DFT results

Calculations on B2 AlPd with r2SCAN-L (remark: doubtful) yield a DOS near EF (about ±0.4 eV) of 0.338 states/eV per atom.
With DFT-PBEsol, we obtain for a neutral vacant Ru site (site 2 of 3) in Al4Ru5Mn in #123 (40-atom cell) a DOS near EF (about ±0.4 eV) of 0.753 states/eV per atom, a spin polarization P close to the Fermi level of 21.24 %, a cell spin magnetic moment of 9.09 μ_B and a largest local magnetic moment (spin contribution) of 2.555 μ_B.
Calculations on a neutral vacant N site in Ti2N in #164 (27-atom cell) with DFT-HSE06 yield a DOS near EF (about ±0.4 eV) of 0.556 states/eV per atom.
With DFT-HSE06, we obtain for a neutral Hf vacancy (site 2 of 3) in Hf5TiC2N4 in P-3m1 (36-atom cell) a DOS near EF (about ±0.4 eV) of 0.155 states/eV per atom.
With DFT-r2SCAN, we obtain for the neutral Pd self-interstitial in PdTe in #160 (30-atom cell) a DOS near EF (about ±0.4 eV) of 0.444 states/eV per atom.
With DFT-r2SCAN, we obtain for a neutral Pd antisite on the Sn site in SnPd4BaP2 in #123 (32-atom cell) a DOS near EF (about ±0.4 eV) of 0.560 states/eV per atom.
With vdW-DF-C09, we obtain for a neutral vacant Ti site in AlCuTi in #107 (27-atom cell) a DOS near EF (about ±0.4 eV) of 0.733 states/eV per atom.
Calculations on ε-TiO with DFT-HSE06 (remark: doubtful: the average over energy may be far from the value at the Fermi level itself, and can even change the other way) yield a DOS near EF (about ±0.4 eV) of 0.076 states/eV per atom.
With DFT (LDA), we obtain for a 2D form of NiFe2Te2 a DOS near EF (about ±0.4 eV) of 0.874 states/eV per atom, a spin polarization P close to the Fermi level of -27.19 % and a largest local magnetic moment (spin contribution) of 2.267 μ_B.
With DFT-r2SCAN, we obtain for the neutral H interstitial in CuSr2Si in #160 (28-atom cell) a DOS near EF (about ±0.4 eV) of 0.551 states/eV per atom.
Calculations on a neutral vacant Ge site (8-fold site) in Zr5Ge4 in #193 (36-atom cell) with DFT-r2SCAN yield a DOS near EF (about ±0.4 eV) of 0.503 states/eV per atom.
With DFT-r2SCAN, we obtain for Ti2TaB6 in P-31m a DOS near EF (about ±0.4 eV) of 0.211 states/eV per atom.
Calculations on Zr5SeO7 in #160 with DFT-PBEsol yield a DOS near EF (about ±0.4 eV) of 0.261 states/eV per atom and a mixing energy relative to Zr5O8 and Zr5Se8 in the R-3m structure of 65.52 meV/atom.
With SCAN, we obtain for PtWHf2 in #65 a DOS near EF (about ±0.4 eV) of 0.621 states/eV per atom.
With DFT-r2SCAN, we obtain for a neutral Y-on-Bi antisite in Y4Bi3 in I-43d (28-atom cell) a DOS near EF (about ±0.4 eV) of 0.903 states/eV per atom.
With DFT-r2SCAN, we obtain for Zn substituting for Fe in B2 CoFe in Pm-3m (1 in 16) a DOS near EF (about ±0.4 eV) of 0.312 states/eV per atom, a spin polarization P close to the Fermi level of -13.17 %, a cell spin magnetic moment of 72.78 μ_B and a largest local magnetic moment (spin contribution) of 3.091 μ_B.